Computed values

Formula  Space group  Theory  Remark  Onset of direct absorption at 1 per μm [eV]  Calculated onset above band gap [eV]  Onset of direct absorption at 10 per μm [eV]  Direct absorption at 589 nm [per μm]  Efficiency of an ideal solar cell 0.5 μm thick by direct absorption [%]
monoclinic Rb2LaPmSe4  P2/m  r2SCAN+rVV10 shifted to the HSE06 gap  4f levels left out  3.20  0.40  3.37  0.00  2.7
Cs2Ti(BO3)2  R-3m  r2SCAN shifted to the HSE06 gap  -  4.39  0.71  4.67  0.00  0.0
triclinic C12H9BrN2O2S  P-1  r2SCAN+rVV10 shifted to the HSE06 gap  -  3.53  0.13  3.63  0.00  1.1
rhombohedral NpIBrF  R3m  r2SCAN+rVV10 shifted to the HSE06 gap  -  3.27  0.02  3.30  0.00  2.3
triclinic C13H10N2O2  P-1  r2SCAN+rVV10 shifted to the HSE06 gap  -  4.01  0.03  4.91  0.00  0.0
tetragonal K2TiBr2Cl4  I4/mmm  r2SCAN+rVV10 shifted to the HSE06 gap  -  3.09  0.13  3.32  0.00  3.8
monoclinic PbNiSi2O6  C2/c  r2SCAN+U shifted to the HSE06 gap  -  4.97  0.09  5.84  0.00  0.0
monoclinic Cs2SrCd2O4  C2/m  r2SCAN shifted to the HSE06 gap  -  2.97  0.15  3.99  0.00  5.0
orthorhombic Cs2ReO3Cl3  Pnma  r2SCAN+rVV10 shifted to the HSE06 gap  -  3.60  0.01  4.58  0.00  0.8
TaO2Cl  Cmcm  r2SCAN+rVV10 shifted to the HSE06 gap  -  3.97  0.36  4.36  0.00  0.2
K3Ca2BiO6  C2/m  r2SCAN shifted to the HSE06 gap  -  3.47  0.13  3.75  0.00  1.3
monoclinic CsRbMgBr4  P21/m  r2SCAN+rVV10 shifted to the HSE06 gap  -  5.67  0.32  6.53  0.00  0.0